Simulation summary

tetragonal Li₄Ba₆Mg₂NF₁₇ (P4/mmm) by HSE06 => calculated Eg^dir 2.06 eV, calculated band gap with SOC 1.83 eV
tetragonal Ni₂CuZn₂Si (P4/mmm), (110)-oriented surface, spin-restricted by GGA-PBEsol => surface energy 1.48 J/m2